First-principles data

1. cubic PbS(100)/tetragonal ZnSnAs2(100) interface: r²SCAN+rVV10 work of separation W_sep 0.768 J/m^2, shortest interatomic distance across the interface 2.49 Å, dipole-induced potential shift at the interface -0.810 eV
2. orthorhombic MgGeN2(100)/tetragonal AgTaF6(102) interface: r²SCAN+rVV10 work of separation W_sep 1.37 J/m^2, shortest interatomic distance across the interface 1.96 Å, dipole-induced potential shift at the interface -2.00 eV
3. tetragonal Cu2WS4(001)/tetragonal WO3(001) interface: r²SCAN+rVV10 work of separation W_sep 0.256 J/m^2, shortest interatomic distance across the interface 3.04 Å, dipole-induced potential shift at the interface -0.460 eV
4. cubic BaO(100)/cubic RbH(100) interface, lattice match 2: r²SCAN+rVV10 work of separation W_sep 0.222 J/m^2, shortest interatomic distance across the interface 3.15 Å, dipole-induced potential shift at the interface 0.327 eV
5. cubic HfN(100)/trigonal Ta2C(0001) interface: r²SCAN+rVV10 work of separation W_sep 3.14 J/m^2, shortest interatomic distance across the interface 2.80 Å, contact potential difference -2.86 eV
6. trigonal La2O3(0001)/hexagonal MoSe2(0001) interface: r²SCAN+rVV10 work of separation W_sep 0.354 J/m^2, shortest interatomic distance across the interface 3.12 Å, dipole-induced potential shift at the interface -0.0544 eV
7. hexagonal BN(0001)/tetragonal CuInS2(101) interface: r²SCAN+rVV10 work of separation W_sep 0.242 J/m^2, shortest interatomic distance across the interface 3.03 Å, dipole-induced potential shift at the interface -0.230 eV
8. trigonal MgI2(0001)/α-GaGeTe(0001) interface: r²SCAN+rVV10 work of separation W_sep 0.219 J/m^2, shortest interatomic distance across the interface 4.21 Å, dipole-induced potential shift at the interface -0.213 eV
9. cubic NbN(100)/hexagonal Re(10-10) interface: r²SCAN+rVV10 work of separation W_sep 3.46 J/m^2, shortest interatomic distance across the interface 2.06 Å, contact potential difference -1.82 eV
10. cubic CuI(100)/antiferroelectric PbZrO3(001) interface: r²SCAN+rVV10 work of separation W_sep 0.729 J/m^2, shortest interatomic distance across the interface 1.90 Å, dipole-induced potential shift at the interface 1.00 eV
11. B1 LiF(100)/cubic ScNiSb(100) interface: r²SCAN+rVV10 work of separation W_sep 0.460 J/m^2, shortest interatomic distance across the interface 2.11 Å, dipole-induced potential shift at the interface -1.52 eV
12. face-centered cubic Pt(100)/rhombohedral HgIn(01-12) interface, lattice match 2: r²SCAN+rVV10 work of separation W_sep 3.33 J/m^2, shortest interatomic distance across the interface 2.69 Å, contact potential difference 1.77 eV
13. hexagonal NbN(10-10)/NaCl-type LiH(100) interface, lattice match 2: r²SCAN+rVV10 (remark: this method failed a lab check: work of separation) work of separation W_sep 0.370 J/m^2
14. B1 KI(100)/orthorhombic Sr2Si(100) interface: r²SCAN+rVV10 work of separation W_sep 0.483 J/m^2, shortest interatomic distance across the interface 3.21 Å, dipole-induced potential shift at the interface 0.253 eV
15. Fm-3m NaCl(100) on I-42d MgGeP2(110): r²SCAN+rVV10 work of separation W_sep 0.367 J/m^2, shortest interatomic distance across the interface 2.54 Å, dipole-induced potential shift at the interface -1.24 eV
16. cubic HfO2(110)/cubic ZrO2(110) interface, lattice match 2: r²SCAN+rVV10 work of separation W_sep 3.77 J/m^2, shortest interatomic distance across the interface 2.07 Å, dipole-induced potential shift at the interface 0.229 eV
17. P63/mmc Ta2GaC(0001) on I41/a CaZnF4(101): r²SCAN+rVV10 (remark: this method failed a lab check: work of separation) work of separation W_sep 1.86 J/m^2
18. hexagonal Zn(0001)/orthorhombic Sb2Se3(100) interface: r²SCAN+rVV10 (remark: this method failed a lab check: work of separation) work of separation W_sep 0.346 J/m^2
19. C2/c V2Se9(110) on Pmc21 AlInN2(100) [wurtzite (11-20)]: r²SCAN+rVV10 work of separation W_sep 1.07 J/m^2, shortest interatomic distance across the interface 1.71 Å, dipole-induced potential shift at the interface 0.850 eV
20. bilayer AgBiP2S6: r²SCAN+rVV10 (remark: this method failed a lab check: work of separation) ideal work of separation 0.306 J/m^2
21. cubic TiRu(110)/B1 MgO(100) interface: r²SCAN+rVV10 (remark: this method failed a lab check: work of separation) work of separation W_sep 1.30 J/m^2
22. Fm-3m NaBr(110) on I41/a SrAu2O4(100): r²SCAN+rVV10 work of separation W_sep 0.947 J/m^2, shortest interatomic distance across the interface 2.17 Å, dipole-induced potential shift at the interface -2.12 eV
23. trigonal PtS2(0001)/monoclinic SrAl4O7(100) interface: r²SCAN+rVV10 work of separation W_sep 0.325 J/m^2, shortest interatomic distance across the interface 2.95 Å, dipole-induced potential shift at the interface 0.324 eV
24. Os(0001) on HfO2(210) (polar orthorhombic hafnia structure): r²SCAN+rVV10 (remark: this method failed a lab check: a work of adhesion's change between two substrates) work of separation W_sep 1.99 J/m^2, work of adhesion W_ad (at most 2γ_metal) 1.99 J/m^2, contact angle θ 117 deg